{"formula": "Mg4Pt2Ag", "sg": "R-3m", "case": "Cd substituting for Ag, 1 in 4", "xc": "DFT-LDA", "density of states within about 0.4 eV of the Fermi level [states/eV per atom]": 0.344}
{"formula": "HfS₃", "sg": "P2₁/m, No. 11", "case": "substitutional cerium on the hafnium site, 1 out of 12", "xc": "OFR2", "remark": "doubtful: it includes the strain energy of another functional's geometry", "substitution energy [eV]": -0.31}
{"formula": "Sc₄AgZn", "sg": "P4/mmm, No. 123", "xc": "HSEsol", "calculated band gap [eV]": 0.00}
{"formula": "SrInBF₆", "sg": "P1, No. 1", "case": "sheet, 1 ML", "xc": "rVV10", "mean distance to the nearest neighbour [Å]": 1.813, "height between the outermost atoms [Å]": 4.614, "lattice constant a [Å]": 4.442, "lattice constant b [Å]": 5.045}
{"formula": "NaCrSe₂(112̄0)", "sg": "R3m, No. 160", "case": "t_film = 9.3 Å", "xc": "DFT (PBEsol)", "surface energy [J/m²]": 0.74}
{"formula": "Ta2Nb3C4", "sg": "C2/m", "case": "neutral Nb-on-Ta antisite, 27-atom cell", "xc": "r2SCAN meta-GGA", "density of states within about 0.4 eV of the Fermi level [states/eV per atom]": 0.315}
{"formula": "Pt₂AgSe₄", "sg": "P2/m, No. 10", "case": "substitutional bromine on the selenium site (next to 1 Ag and 3 Pt), 1 out of 16", "xc": "HSE06 hybrid DFT", "calculated widest gap near the Fermi level [eV]": 0.600, "calculated gap between filled and empty levels [eV]": 0.000}
{"formula": "Ta₂Si₃C₅", "sg": "Cm, No. 8", "xc": "DFT (PBEsol)", "density of states within about 0.4 eV of the Fermi level [states/eV per atom]": 0.363}
{"formula": "K₂NiO₂", "sg": "I4/mmm, No. 139", "xc": "HISS", "magnetic moment [μB per atom]": 0.40}
{"formula": "HfZrC(112̄0)", "sg": "P3m1, No. 156", "case": "t_film = 4.9 Å", "xc": "HSE06 hybrid DFT", "remark": "doubtful: it includes the strain energy of another functional's geometry", "surface energy [J/m²]": 2.52}
{"formula": "ordered Zr₀.₅Ti₀.₅N", "sg": "P3̄m1, No. 164", "case": "neutral titanium antisite on the zirconium site (site 2 of 2), vs. pure elements, 48 atoms/cell", "xc": "DFT (PBEsol)", "formation energy [eV]": 0.13}
{"formula": "Mg3Sc3Pd2Au", "case": "(10-10) film, about 12 Å thick (on the ordered crystal's own axes), with Cd for the outermost Mg", "xc": "HSE06 hybrid DFT", "work function [eV]": 3.65}